r2SCAN+D4 run on Bi8Se (P-3m1), (01-11) surface finished: E_vac − EF = 4.20 eV
r²SCAN run on orthorhombic Nb4Al (No. 69), (011)-oriented surface finished: E_vac − EF = 3.89 eV
r²SCAN run on Er6Cu2Al (Immm), (110) surface finished: E_vac − EF = 3.53 eV
r²SCAN run on D03 Fe3Co (Fm-3m), (210) surface finished: E_vac − EF = 4.24 eV
r²SCAN run on monoclinic Lu2Hf3 (No. 11), (100)-oriented surface finished: E_vac − EF = 3.11 eV
r²SCAN run on TbIr2P (Pnma), (101) surface finished: E_vac − EF = 2.87 eV
r²SCAN run on hexagonal CaYAl (No. 194), (320)-oriented surface finished: E_vac − EF = 3.06 eV
r²SCAN run on rhombohedral Ti2V2Au6N3 (No. 166), (0001)-oriented surface finished: E_vac − EF = 5.12 eV
r²SCAN run on Lu2ReRu3 (P63/mmc), (11-22) surface finished: E_vac − EF = 3.85 eV
r²SCAN run on LiScRh4Ga2 (R-3m), (02-21) surface finished: E_vac − EF = 3.79 eV
r²SCAN run on hexagonal V2Ga2C (No. 194), (0001)-oriented surface finished: E_vac − EF = 4.25 eV
r²SCAN run on cubic Ca2RhH6 (No. 225), (111)-oriented surface finished: E_vac − EF = 1.35 eV